According to r²SCAN+rVV10, a 2D sheet of AlCl₃ (space group No. 12) (2 layers) has a theoretical Eg^dir of 6.075 eV.
According to LDA, neutral antisite tin on the selenium sublattice (Sn_Se) (next to 3 Pt) in PtSnSe₄ (space group No. 164) (24-atom cell, from the pure elements) (remark: doubtful: it includes the strain energy of another functional's geometry) has a defect formation energy of 0.47 eV.
At the PBE level, ordered Hf₀.₅Zr₀.₅W₂ (space group No. 216) shows a lattice parameter a of 7.634 angstrom.
According to PBE, a neutral Se vacancy (site 1 of 4) in W3MoSe8 (space group P-6m2) (36-atom cell, from the pure elements) (remark: doubtful: it includes the strain energy of another functional's geometry) has a defect formation energy of 2.78 eV.
At the r2SCAN level, a neutral Sn-on-Li antisite in LiPd2Sn (space group Fm-3m) (32-atom cell) shows a mean density of states in a window of roughly ±0.4 eV centred on EF of 0.367 states/eV per atom.
At the PBEsol level, a neutral O interstitial in CSi2 (space group P3m1) (24-atom cell, C-rich) (remark: doubtful: the cells may differ in a second way, such as a distortion that only some of them made, so their differences needn't come from the stated change) shows a defect formation energy of -3.94 eV.
According to PBEsol, Bi₂InTlF₈ (space group No. 8) (remark: doubtful: it includes the strain energy of another functional's geometry) has a formation energy of -2.09 eV/atom.
At the PBEsol level, the GeMg₂Se₃ (112̄0) surface (space group No. 164) (3.9 Å film) shows an EA of 3.35 eV.